Simulation summary

Crystal; Symmetry; Functional; Result; experimental value
La2NF; Fd-3m; r2SCAN meta-GGA; "density 7.08 g/cm³; cohesive energy 5.65 eV/atom; states at Fermi level 0.394 per eV per atom"; -
BaSc2Se4; Pmmn; r2SCAN meta-GGA; "density 4.40 g/cm³; energy above competing phases 5 meV/atom; cohesive energy 5.01 eV/atom"; -
HfWC2; R3m; r2SCAN meta-GGA; "density 14.06 g/cm³; energy above competing phases 110 meV/atom; cohesive energy 7.91 eV/atom; states at Fermi level 0.02 per eV per atom"; -
LiGdZn6Ni8(CN)32; P222; r2SCAN meta-GGA; "density 2.41 g/cm³; energy above competing phases 260 meV/atom; cohesive energy 5.49 eV/atom"; -
CsZr3Ta6N12; P-31m; r2SCAN meta-GGA; "density 8.53 g/cm³; energy above competing phases 262 meV/atom; cohesive energy 6.77 eV/atom; states at Fermi level 0.44 per eV per atom"; -
hafnium disulfide (HfS2); Ibam; r²SCAN+rVV10; "density 4.77 g/cm³; energy above competing phases 444 meV/atom; cohesive energy 5.64 eV/atom"; HfS2 (hexagonal, P-3m1): density 6.03 g/cm³ (theoretical density)
InSnNb2S4; P-3m1; r²SCAN+rVV10; "density 5.48 g/cm³; energy above competing phases 45 meV/atom; cohesive energy 4.99 eV/atom; states at Fermi level 0.43 per eV per atom"; -
TaIrSi; F-43m; r2SCAN meta-GGA; "density 12.88 g/cm³; cohesive energy 7.39 eV/atom"; -
CoPdPt2; R-3m; r2SCAN meta-GGA; "density 16.14 g/cm³; energy above competing phases 31 meV/atom; cohesive energy 5.15 eV/atom; states at Fermi level 0.82 per eV per atom"; -
cesium monoantimonide (CsSb); Cmcm; HSE06+D3; "density 4.93 g/cm³; energy above competing phases 31 meV/atom"; CsSb (P212121): density 4.58 g/cm³ (X-ray)
Ta2NiS6; P-31m; r²SCAN+rVV10; "density 5.78 g/cm³; energy above competing phases 56 meV/atom; cohesive energy 5.38 eV/atom"; -
Au7Zn; I4/mmm; r2SCAN meta-GGA; "density 17.52 g/cm³; energy above competing phases 8 meV/atom; cohesive energy 3.25 eV/atom; states at Fermi level 0.27 per eV per atom"; -
Rh2ZnGe; Fm-3m; r2SCAN meta-GGA; "density 10.59 g/cm³; energy above competing phases 49 meV/atom; cohesive energy 4.56 eV/atom; states at Fermi level 0.35 per eV per atom"; -
Ag15Pt2Ir15S32; P2/m; r2SCAN meta-GGA; "density 7.86 g/cm³; energy above competing phases 17 meV/atom; cohesive energy 4.38 eV/atom"; -
Mn4Se3Br2; P-3m1; r²SCAN+rVV10; "density 5.20 g/cm³; cohesive energy 3.78 eV/atom"; -
marcasite-type nickel diselenide; Pnnm; r²SCAN+rVV10; "density 6.53 g/cm³; energy above competing phases 8 meV/atom; cohesive energy 3.78 eV/atom"; density 6.72 g/cm³ (kullerudite, calculated from cell, X-ray)
Th2N3H2; R-3m; r²SCAN+D4; "density 8.54 g/cm³; energy above competing phases 208 meV/atom; states at Fermi level 0.26 per eV per atom"; -
MgHfPtZn; F-43m; r2SCAN meta-GGA; "density 11.71 g/cm³; energy above competing phases 130 meV/atom; cohesive energy 4.39 eV/atom"; -
Fe3AlB4; Pmmm; r2SCAN meta-GGA; "density 5.81 g/cm³; energy above competing phases 86 meV/atom; cohesive energy 5.47 eV/atom; states at Fermi level 0.31 per eV per atom"; -
LiYH4; P2/c; r2SCAN meta-GGA; "density 2.56 g/cm³; energy above competing phases 103 meV/atom; cohesive energy 3.04 eV/atom"; -
K6Li5TlBa5Zn6GeF36; Cm; r2SCAN meta-GGA; "density 4.72 g/cm³; energy above competing phases 32 meV/atom; cohesive energy 4.31 eV/atom"; -
Ca4PdSe3; R-3m; r²SCAN+rVV10; "density 4.09 g/cm³; energy above competing phases 88 meV/atom; cohesive energy 4.50 eV/atom"; -
Mg3ZnO4; I4/mmm; r2SCAN meta-GGA; "density 4.46 g/cm³; energy above competing phases 22 meV/atom; cohesive energy 4.86 eV/atom"; -
Al3RhS6; Fdd2; r²SCAN+D4; "density 3.54 g/cm³; energy above competing phases 71 meV/atom"; -
In2Hf4N3; R-3m; r2SCAN meta-GGA; "density 11.78 g/cm³; cohesive energy 6.30 eV/atom; states at Fermi level 0.25 per eV per atom"; -
KBaAlMoO6; F-43m; r2SCAN meta-GGA; "density 5.53 g/cm³; energy above competing phases 130 meV/atom; cohesive energy 5.58 eV/atom"; -
ZrTi3Si2; Fmm2; r2SCAN meta-GGA; "density 4.90 g/cm³; energy above competing phases 74 meV/atom; cohesive energy 5.55 eV/atom; states at Fermi level 0.44 per eV per atom"; -
Hf2TaWC4; P63/mmc; r2SCAN meta-GGA; "density 13.96 g/cm³; energy above competing phases 32 meV/atom; cohesive energy 8.14 eV/atom; states at Fermi level 0.23 per eV per atom"; -
Al2TeO6; P-31m; r2SCAN meta-GGA; "density 5.53 g/cm³; energy above competing phases 90 meV/atom; cohesive energy 5.23 eV/atom"; -
boron sulfide (B2S3); R-3; optB86b-vdW; "density 2.20 g/cm³; energy above competing phases 74 meV/atom"; B2S3 (amorphous): density 1.55 g/cm³ (298 K)
Rb2Ag17; Fmmm; r²SCAN+rVV10; "density 7.11 g/cm³; energy above competing phases 43 meV/atom; cohesive energy 2.88 eV/atom; states at Fermi level 0.28 per eV per atom"; -
YAu4In5Sn2; P-42m; DFT (PBEsol); "density 9.73 g/cm³; energy above competing phases 58 meV/atom; states at Fermi level 0.40 per eV per atom"; -